Calculated properties

formula; case; theory; ionization potential [eV]
HfSnSSe3; sheet; MS1; 6.29